1. H-covered Si(001)-2×1, strained by +3.0% in its plane, reaction Ge2H6(g) + H* → GeH3* + GeH4(g) (exchange with a surface group; the molecule's Ge atom gives one of its own H atoms to the leaving group, and takes the surface's) at a surface Si atom, 2.51 nm² cell: transition-state theory on HSE06-D3(BJ)//r2SCAN+rVV10 (remark: not checked against measurements) log₁₀ of the first-order rate constant for reaction from the adsorbed state, in s⁻¹, at 800 °C 5.9, log₁₀ of the first-order rate constant for reaction from the adsorbed state, in s⁻¹, at 1000 °C 7.1
2. clean InP(110), reaction H2S(g) → SH* + H* (dissociative adsorption; SH goes to the In atom and H to the P atom) at two top atoms that surface each other across a trough (bare In and bare P), 1.47 nm² cell: transition-state theory on r2SCAN+rVV10 (remark: this method missed its lab check on barriers) log10 of the first-order rate constant in s⁻¹ for barrier crossing from the adsorbed state at 400 °C 11.8, log10 of the first-order rate constant in s⁻¹ for barrier crossing from the adsorbed state at 550 °C 11.9, log10 of the first-order rate constant in s⁻¹ for barrier crossing from the adsorbed state at 700 °C 12.1
3. otherwise H-covered 4H-SiC(0001) with bilayer steps, reaction SiH2Cl* + H* → SiH2* + HCl(g) (elimination from an adsorbed fragment; the group's Cl leaves with the other site's H, and its Si atom bonds to that site) at an atom of a step's edge and a top atom bonded to it (C-SiH2Cl and Si-H), 2.62 nm² cell: transition-state theory on RPBE//r2SCAN+rVV10 (remark: not checked against measurements) log10 of the rate constant in s⁻¹ from the start of the path at 1100 °C 5.4, log10 of the rate constant in s⁻¹ from the start of the path at 1350 °C 6.8, log10 of the rate constant in s⁻¹ from the start of the path at 1600 °C 7.8
4. fluorinated α-Al2O3(0001) with 10.2 F/nm², ligand transfer F* + Hacac → acac* + HF, which hands acac to a top Al atom (originally bonded to 2 O and 2 F), 1.37 nm² surface cell: transition-state theory on RPBE//r2SCAN+rVV10 (remark: r2SCAN+rVV10 missed its lab check on barriers; the starting site has a lower form) log10 of the first-order rate constant in s⁻¹ for reaction of the adsorbed reactant at 150 °C 3.4, log10 of the first-order rate constant in s⁻¹ for reaction of the adsorbed reactant at 250 °C 5.2, log10 of the first-order rate constant in s⁻¹ for reaction of the adsorbed reactant at 350 °C 6.3
5. hydrogen-terminated germanium (110) with one Ge-H bond per top-layer atom, etch step (*Ge)(*GeH)2GeH + HF(g) + H2O(g) → (*Ge)(*GeH)GeHF + *GeH2 + H2O(g) (HF breaking the Ge-Ge chain bond, with H2O as the proton's relay), 1.36 nm² surface cell: transition-state theory on HSE06-D3(BJ)//r2SCAN+rVV10 (remark: r2SCAN+rVV10 missed its lab check on barriers; a lower path may exist) base-10 logarithm of the first-order rate constant in s⁻¹ for reaction of the adsorbed reactant at 25 °C -26.1, base-10 logarithm of the first-order rate constant in s⁻¹ for reaction of the adsorbed reactant at 250 °C -10.5, base-10 logarithm of the first-order rate constant in s⁻¹ for reaction of the adsorbed reactant at 600 °C -2.3
6. otherwise clean Si(001)-2×1, reaction CH3* + H* → CH4(g) (recombinative desorption) at the two atoms of one dimer (Si-CH3 and Ge-H), 2.36 nm² cell: transition-state theory on RPBE//r2SCAN+rVV10 (remark: r2SCAN+rVV10 missed its lab check on barriers; a higher saddle may lie on the way; other bonds change too; the surface rearranged as it relaxed) common logarithm of the reaction rate constant over the barrier (s⁻¹) at T = 400 °C -2.1, common logarithm of the reaction rate constant over the barrier (s⁻¹) at T = 600 °C 1.6, common logarithm of the reaction rate constant over the barrier (s⁻¹) at T = 800 °C 3.8, common logarithm of the reaction rate constant over the barrier (s⁻¹) at T = 1000 °C 5.4
7. otherwise clean mixed-dimer GaP(001)-(2×4) surface, reaction CH3* + H* → CH4(g) (recombinative desorption) at the two atoms of one dimer (Ga-CH3 and P-H), 2.36 nm² surface cell: transition-state theory on HSE06-D3(BJ)//r2SCAN+rVV10 (remark: r2SCAN+rVV10 missed its lab check on barriers; a higher saddle may lie on the way; the surface rearranged as it relaxed) common logarithm of the reaction rate constant over the barrier (s⁻¹) at T = 400 °C 1.0, common logarithm of the reaction rate constant over the barrier (s⁻¹) at T = 550 °C 3.2, common logarithm of the reaction rate constant over the barrier (s⁻¹) at T = 700 °C 4.8
8. H-covered Si(001)-2×1, with one As atom just under the site, reaction H* + H* → H2(g) (recombinative desorption) at neighbouring atoms of two dimers in one row (Si-H and Si-H), 2.36 nm² surface cell: transition-state theory on rev-vdW-DF2//r2SCAN+rVV10 (remark: r2SCAN+rVV10 missed its lab check on barriers) common logarithm of the reaction rate constant over the barrier (s⁻¹) at T = 400 °C 2.8, common logarithm of the reaction rate constant over the barrier (s⁻¹) at T = 600 °C 5.2, common logarithm of the reaction rate constant over the barrier (s⁻¹) at T = 800 °C 6.8, common logarithm of the reaction rate constant over the barrier (s⁻¹) at T = 1000 °C 7.8